First-principles data

regular C-C bond with added O near the interface of SiO2 on the polar faces of 4H-SiC (model 4), 1.1 Å into the 4H-SiC from interface 1, the Si face, (0001), of 4H-SiC against SiO2 by hybrid DFT (HSE06) (remark: one site in one model; the passivant doesn't stay bonded at the defect; the defect moves or rebonds away from this site) -> spin-only total magnetic moment of the supercell, charge state +1 1 μ_B, d<sub>min</sub> of the O atom (bond to Si, q = +1) 1.781 Å, IAO atomic charge of O for the defect in charge state +1 -0.80 e, maximum Hirshfeld spin moment on a single atom (C), charge state +1 0.60 μ_B
a Si dangling bond (backed by three N) with P in place of the Si near the interface of SiO2 on Si3N4, 6.8 Å into the amorphous Si3N4 from interface 1 by hybrid DFT (HSE06) (remark: one site in one model) -> spin-only total magnetic moment of the supercell, charge state +1 1 μ_B, d<sub>min</sub> of the P atom (bond to N, q = +1) 1.637 Å, IAO atomic charge of P for the defect in charge state +1 1.39 e, maximum Hirshfeld spin moment on a single atom (P), charge state +1 0.49 μ_B
near-interfacial V_O center in the Al<sub>2</sub>O<sub>3</sub> (amorphous)/β-Ga<sub>2</sub>O<sub>3</sub>(-201) stack, 5.4 Å into the amorphous Al2O3 from interface 2, at a site bonded to 3 Al by hybrid DFT (HSE06) (remark: one site in one model) -> spin-only total magnetic moment of the supercell, charge state 0 0.00 μ_B, d(Al–Al), shortest across the vacancy in the 0 charge state 2.63 Å
Nb_Mo in free-standing monolayer MoSi<sub>2</sub>N<sub>4</sub> by hybrid DFT (HSE06) (remark: such sites, shapes and spins missed their lab check) -> μ<sub>spin</sub>, net, at charge -1 0.0 μ_B, d(Nb–N) to the nearest neighbour at q = -1 2.10 Å, Bader charge on Nb (q = -1) 2.09 e
isolated Se adatom on an unsupported hBN monolayer by hybrid DFT (HSE06) (remark: such sites, shapes and spins missed their lab check) -> μ<sub>spin</sub>, net, at charge +1 1 μ_B, d(Se–N) to the nearest neighbour at q = +1 1.95 Å, Bader charge on Se (q = +1) 0.43 e, μ<sub>spin</sub>, net, at charge 0 0.0 μ_B, d(Se–N) to the nearest neighbour at q = 0 2.04 Å, Bader charge on Se (q = 0) -0.17 e
S-site Hf in free-standing 2H-WS<sub>2</sub> single layer by hybrid DFT (HSE06) (remark: such sites, shapes and spins missed their lab check) -> μ<sub>spin</sub>, net, at charge +1 1 μ_B, d(Hf–S) to the nearest neighbour at q = +1 2.64 Å, Bader charge on Hf (q = +1) 1.45 e, μ<sub>spin</sub>, net, at charge 0 0.0 μ_B, d(Hf–W) to the nearest neighbour at q = 0 2.71 Å, Bader charge on Hf (q = 0) 1.38 e
SiO2 on Si(001) under 1.5% biaxial compression, Si dangling bond (backed by three Si, a centre of the Pb family) near the interface, 0.9 Å into the Si from interface 1 by hybrid DFT (HSE06) (remark: one site in one model) -> spin-only total magnetic moment of the supercell, charge state 0 1 μ_B, nearest-neighbour distance of the Si atom (Si–Si), q = 0 2.3 Å, IAO atomic charge of Si for the defect in charge state 0 -0.07 e, maximum Hirshfeld spin moment on a single atom (Si), charge state 0 0.56 μ_B
a Si vacancy with added 2 H near the interface of Si3N4 on Si(001), 3.8 Å into the Si from interface 1 by hybrid DFT (HSE06) (remark: one site in one model) -> spin-only total magnetic moment of the supercell, charge state +1 1 μ_B, maximum Hirshfeld spin moment on a single atom (Si), charge state +1 0.50 μ_B
1T-ZrSe<sub>2</sub> (monolayer, free-standing), defect: Au adatom by hybrid DFT (HSE06) (remark: such sites, shapes and spins missed their lab check) -> μ<sub>spin</sub>, net, at charge +1 0.0 μ_B, d(Au–Se) to the nearest neighbour at q = +1 2.50 Å, vertical height of Au above the outermost atomic layer of the monolayer, charge state +1 0.62 Å, Bader charge on Au (q = +1) -0.07 e, μ<sub>spin</sub>, net, at charge 0 1 μ_B, d(Au–Se) to the nearest neighbour at q = 0 2.50 Å
an O vacancy near the interface of amorphous HfO2 on amorphous In3GaZn2O8, 3.4 Å into the amorphous HfO2 from interface 1, at a site bonded to 3 Hf by hybrid DFT (HSE06) (remark: one site in one model; the defect moves or rebonds away from this site) -> spin-only total magnetic moment of the supercell, charge state +2 0.00 μ_B, d(Hf–Hf), shortest across the vacancy in the +2 charge state 3.25 Å
O dangling bond (backed by one Si) near the interface of SiO2 on Si0.75Ge0.25(110) strained to Si, 5.8 Å into the amorphous SiO2 from interface 1 by hybrid DFT (HSE06) (remark: one site in one model) -> spin-only total magnetic moment of the supercell, charge state 0 1 μ_B, d<sub>min</sub> of the O atom (bond to Si, q = 0) 1.652 Å, IAO atomic charge of O for the defect in charge state 0 -0.50 e, maximum Hirshfeld spin moment on a single atom (O), charge state 0 0.87 μ_B
O vacancy decorated with 2 H atoms near the amorphous Al<sub>2</sub>O<sub>3</sub>/amorphous InGaZn<sub>4</sub>O<sub>7</sub> interface, 0.2 Å into the amorphous InGaZn4O7 from interface 2 by hybrid DFT (HSE06) (remark: one site in one model) -> spin-only total magnetic moment of the supercell, charge state 0 0.00 μ_B
V_O near the a-ZrO<sub>2</sub>/a-Al<sub>2</sub>O<sub>3</sub> interface, 5.4 Å into the amorphous ZrO2 from interface 1, at a site bonded to 3 Zr by hybrid DFT (HSE06) (remark: one site in one model) -> spin-only total magnetic moment of the supercell, charge state +2 0.00 μ_B, d(Zr–Zr), shortest across the vacancy in the +2 charge state 3.58 Å
N on O's site with added F near the interface of amorphous SiO2 on amorphous InGaZnO4 (model 2), 6.4 Å into the amorphous InGaZnO4 from interface 1 by hybrid DFT (HSE06) (remark: one site in one model) -> spin-only total magnetic moment of the supercell, charge state +2 0.00 μ_B
an As vacancy near the interface of Al2O3 on cation-terminated In0.5Ga0.5As(001), 4.8 Å into the In0.5Ga0.5As from interface 2, the lower cation-terminated (001) face of In0.5Ga0.5As against Al2O3, at a site bonded to 2 Ga + 2 In by hybrid DFT (HSE06) (remark: one site in one model) -> spin-only total magnetic moment of the supercell, charge state +3 0.00 μ_B, d<sub>min</sub>(Ga-In) across the vacancy, q = +3 5.06 Å
interstitial O near the interface of amorphous Al2O3 on amorphous InGaZnO4, 2.3 Å into the amorphous InGaZnO4 from interface 1, bonded to 2 O at charge +2, bonded to 2 Ga + 1 Zn at charge -2 by hybrid DFT (HSE06) (remark: one site in one model; the defect moves or rebonds away from this site) -> spin-only total magnetic moment of the supercell, charge state -2 0.00 μ_B, d<sub>min</sub> of the O atom (bond to Ga, q = -2) 1.803 Å, IAO atomic charge of O for the defect in charge state -2 -0.91 e
near-interfacial V_O defect with one F atom added, a-HfO<sub>2</sub> on a-In<sub>2</sub>O<sub>3</sub>, 1.3 Å into the amorphous In2O3 from interface 1 by hybrid DFT (HSE06) (remark: one site in one model) -> spin-only total magnetic moment of the supercell, charge state +1 0.00 μ_B, d<sub>min</sub> of the F atom (bond to In, q = +1) 2.109 Å, IAO atomic charge of F for the defect in charge state +1 -0.50 e
N on S's site in free-standing monolayer 1T-HfS2 by hybrid DFT (HSE06) (remark: a carrier spreads over the cell; such sites, shapes and spins missed their lab check) -> μ<sub>spin</sub>, net, at charge 0 1 μ_B, d(N–Hf) to the nearest neighbour at q = 0 2.04 Å, Bader charge on N (q = 0) -1.65 e
interface-adjacent O vacancy for o-Hf<sub>0.5</sub>Zr<sub>0.5</sub>O<sub>2</sub>(100) on a-SiO<sub>2</sub>, 3.3 Å into the amorphous SiO2 from interface 2, at a site bonded to 2 Si by hybrid DFT (HSE06) (remark: one site in one model) -> spin-only total magnetic moment of the supercell, charge state +1 1 μ_B, d(Si–Si), shortest across the vacancy in the +1 charge state 2.99 Å, maximum Hirshfeld spin moment on a single atom (Si), charge state +1 0.33 μ_B
Hf on Mo's site beside a vacancy of S in free-standing monolayer 2H-MoS2 by hybrid DFT (HSE06) (remark: the spin is unsure; such sites, shapes and spins missed their lab check) -> μ<sub>spin</sub>, net, at charge 0 2 μ_B
F_Se substitution with a neighbouring V_Se on the far side of free-standing 1L 2H-WSe<sub>2</sub> by hybrid DFT (HSE06) (remark: such sites, shapes and spins missed their lab check) -> μ<sub>spin</sub>, net, at charge -1 0.0 μ_B, d(F–W) to the nearest neighbour at q = -1 2.16 Å, Bader charge on F (q = -1) -0.74 e
near-interfacial oxygen vacancy in the Al<sub>2</sub>O<sub>3</sub>/Si(001) system, 5.4 Å into the amorphous Al2O3 from interface 1, the upper (001) face of Si against Al2O3, at a site bonded to 4 Al by hybrid DFT (HSE06) (remark: one site in one model) -> spin-only total magnetic moment of the supercell, charge state +1 1 μ_B, d(Al–Al), shortest across the vacancy in the +1 charge state 3.01 Å, maximum Hirshfeld spin moment on a single atom (Al), charge state +1 0.24 μ_B
V_O near the a-HfO<sub>2</sub>/a-InGaZnO<sub>4</sub> interface, 4.0 Å into the amorphous InGaZnO4 from interface 1, at a site bonded to 3 Ga by hybrid DFT (HSE06) (remark: one site in one model) -> spin-only total magnetic moment of the supercell, charge state +1 1 μ_B, d(Ga–Ga), shortest across the vacancy in the +1 charge state 3.29 Å, maximum Hirshfeld spin moment on a single atom (Ga), charge state +1 0.41 μ_B
near-interfacial nitrogen vacancy in the Si<sub>4</sub>O<sub>5</sub>N<sub>2</sub>/Si(001) system, 2.1 Å into the amorphous Si4O5N2 from interface 1, at a site bonded to 3 Si by hybrid DFT (HSE06) (remark: one site in one model; the defect moves or rebonds away from this site) -> spin-only total magnetic moment of the supercell, charge state 0 1 μ_B, d(Si–Si), shortest across the vacancy in the 0 charge state 3.04 Å, maximum Hirshfeld spin moment on a single atom (Si), charge state 0 0.45 μ_B
one Cl atom + pristine 1L-WS<sub>2</sub> (1H phase, no substrate), at the transition state for passing through by RPBE-D3(0) on r²SCAN+rVV10 geometries -> net magnetic moment 1 μ_B
Ga on Sn's site in free-standing monolayer 1T-SnS2 by hybrid DFT (HSE06) (remark: such sites, shapes and spins missed their lab check) -> μ<sub>spin</sub>, net, at charge +2 1 μ_B, d(Ga–S) to the nearest neighbour at q = +2 2.24 Å, Bader charge on Ga (q = +2) 1.34 e, μ<sub>spin</sub>, net, at charge +1 0.0 μ_B, d(Ga–S) to the nearest neighbour at q = +1 2.27 Å, Bader charge on Ga (q = +1) 1.34 e
Mo-site Sc in free-standing 2H-MoTe<sub>2</sub> single layer by hybrid DFT (HSE06) (remark: the spin is unsure; such sites, shapes and spins missed their lab check) -> μ<sub>spin</sub>, net, at charge +1 2 μ_B, μ<sub>spin</sub>, net, at charge 0 3 μ_B, μ<sub>spin</sub>, net, at charge -1 2 μ_B
near-interfacial V_O defect with one H atom added, a-HfO<sub>2</sub> on a-InGaZn<sub>4</sub>O<sub>7</sub>, 1.8 Å into the amorphous HfO2 from interface 1 by hybrid DFT (HSE06) (remark: one site in one model; the passivant doesn't stay bonded at the defect) -> spin-only total magnetic moment of the supercell, charge state +3 0.00 μ_B, d<sub>min</sub> of the H atom (bond to O, q = +3) 0.972 Å, IAO atomic charge of H for the defect in charge state +3 0.37 e
F_S in free-standing monolayer GaS by hybrid DFT (HSE06) (remark: such sites, shapes and spins missed their lab check) -> μ<sub>spin</sub>, net, at charge -1 0.0 μ_B, d(F–Ga) to the nearest neighbour at q = -1 1.85 Å, Bader charge on F (q = -1) -0.81 e
Ag on Sn's site in free-standing monolayer SnO by hybrid DFT (HSE06) (remark: such sites, shapes and spins missed their lab check) -> μ<sub>spin</sub>, net, at charge +2 1 μ_B, d(Ag–O) to the nearest neighbour at q = +2 2.34 Å, Bader charge on Ag (q = +2) 0.51 e, μ<sub>spin</sub>, net, at charge +1 0.0 μ_B, d(Ag–O) to the nearest neighbour at q = +1 2.38 Å, Bader charge on Ag (q = +1) 0.50 e
a Si dangling bond (backed by three O) near the interface of SiO2 on Si0.5Ge0.5(001) strained to Si, 3.2 Å into the amorphous SiO2 from interface 2 by hybrid DFT (HSE06) (remark: one site in one model) -> spin-only total magnetic moment of the supercell, charge state -1 0.00 μ_B, d<sub>min</sub> of the Si atom (bond to O, q = -1) 1.664 Å, IAO atomic charge of Si for the defect in charge state -1 1.26 e
N dangling bond (backed by three Ga) with added H near the interface of SiO2 on the polar faces of GaN, 1.1 Å into the GaN from interface 2, the N face, (000-1), of GaN against SiO2 by hybrid DFT (HSE06) (remark: one site in one model) -> spin-only total magnetic moment of the supercell, charge state 0 0.00 μ_B